Simulation summary

Within r2SCAN, rhombohedral Sn4Co2Mg (R-3m) is found to have an electron occupation of the 3d subshell per cobalt atom of 8.1, an occupied Co 3d band center relative to the Fermi level of -1.34 eV, an electron occupation of the 5s subshell per tin atom of 1.5, an occupied Sn 5s band center relative to the Fermi level of -7.52 eV, an electron occupation of the 5p subshell per tin atom of 2.8 and an occupied Sn 5p band center relative to the Fermi level of -3.27 eV.

Li4AlOsO6 (C2) was studied in r2SCAN, where its electron occupation of the 3p subshell per aluminum atom equals 0.6, its occupied Al 3p band center relative to the valence band maximum equals -5.26 eV, its electron occupation of the 5d subshell per osmium atom equals 5.3, its occupied Os 5d band center relative to the valence band maximum equals -4.41 eV, its electron occupation of the 2p subshell per oxygen atom equals 5.1 and its occupied O 2p band center relative to the valence band maximum equals -3.71 eV.

Within r2SCAN, CuInSb2S5 (Cmc21) is found to have an electron occupation of the 3d subshell per copper atom of 9.7, an occupied Cu 3d band center relative to the valence band maximum of -1.80 eV, an electron occupation of the 5s subshell per indium atom of 1.0, an occupied In 5s band center relative to the valence band maximum of -6.68 eV, an electron occupation of the 5p subshell per indium atom of 1.6 and an electron occupation of the 5s subshell per antimony atom of 1.9.

tetragonal Pd6Mn2B (P4/mmm) was studied in r2SCAN, where its electron occupation of the 3d subshell per manganese atom equals 5.4, its occupied Mn 3d band center relative to the Fermi level equals -3.17 eV, its electron occupation of the 4d subshell per palladium atom equals 9.3, its occupied Pd 4d band center relative to the Fermi level equals -3.04 eV, its electron occupation of the 2p subshell per boron atom equals 2.4 and its occupied B 2p band center relative to the Fermi level equals -5.16 eV.

Within r2SCAN, monoclinic SnPd4Y3 (Pm) is found to have an electron occupation of the 5p subshell per tin atom of 2.9 and an occupied Sn 5p band center relative to the Fermi level of -3.05 eV.

Within r2SCAN+rVV10, triclinic C11H18N2O3S2 (P-1) is found to have an electron occupation of the 2p subshell per carbon atom of 2.6, an occupied C 2p band center relative to the valence band maximum of -5.74 eV, an electron occupation of the 1s subshell per hydrogen atom of 0.6, an occupied H 1s band center relative to the valence band maximum of -5.61 eV, an electron occupation of the 2p subshell per oxygen atom of 4.4 and an occupied O 2p band center relative to the valence band maximum of -4.63 eV.

Cs3HgBr6 (Cmc21) was studied in r2SCAN+rVV10, where its electron occupation of the 5p subshell per cesium atom equals 6.0, its occupied Cs 5p band center relative to the Fermi level equals -8.01 eV, its electron occupation of the 5d subshell per mercury atom equals 10, its occupied Hg 5d band center relative to the Fermi level equals -6.77 eV, its electron occupation of the 4p subshell per bromine atom equals 5.6 and its occupied Br 4p band center relative to the Fermi level equals -2.30 eV.

tetragonal Cu3AgO4 (P4_2/m) was studied in r2SCAN+U, where its electron occupation of the 4d subshell per silver atom equals 9.5, its occupied Ag 4d band center relative to the valence band maximum equals -4.12 eV, its electron occupation of the 3d subshell per copper atom equals 9.2, its occupied Cu 3d band center relative to the valence band maximum equals -4.11 eV, its electron occupation of the 2p subshell per oxygen atom equals 5.1 and its occupied O 2p band center relative to the valence band maximum equals -3.84 eV.

rhombohedral Al2CeLaO6 (R32) was studied in r2SCAN+U, where its electron occupation of the 5d subshell per lanthanum atom equals 1.1, its occupied La 5d band center relative to the valence band maximum equals -4.76 eV, its electron occupation of the 4f subshell per lanthanum atom equals 0.2, its occupied La 4f band center relative to the valence band maximum equals -3.79 eV, its electron occupation of the 5d subshell per cerium atom equals 1.1 and its occupied Ce 5d band center relative to the valence band maximum equals -4.75 eV.

CaN2 (I4/mmm) was studied in r2SCAN, where its electron occupation of the 2p subshell per nitrogen atom equals 3.7 and its occupied N 2p band center relative to the Fermi level equals -5.85 eV.

Within r2SCAN+U, monoclinic K2Co(SO4)2·6H2O (P2_1/c) is found to have an electron occupation of the 3p subshell per potassium atom of 6.0, an occupied K 3p band center relative to the valence band maximum of -11.75 eV, an electron occupation of the 3d subshell per cobalt atom of 7.2, an occupied Co 3d band center relative to the valence band maximum of -1.91 eV, an electron occupation of the 1s subshell per hydrogen atom of 0.4 and an occupied H 1s band center relative to the valence band maximum of -7.61 eV.

Within r2SCAN, tetragonal In3Pt4CaSr2 (P-4m2) is found to have an electron occupation of the 5d subshell per platinum atom of 9.3, an occupied Pt 5d band center relative to the Fermi level of -2.97 eV, an electron occupation of the 5s subshell per indium atom of 1.4, an occupied In 5s band center relative to the Fermi level of -5.82 eV, an electron occupation of the 5p subshell per indium atom of 2.4 and an occupied In 5p band center relative to the Fermi level of -2.81 eV.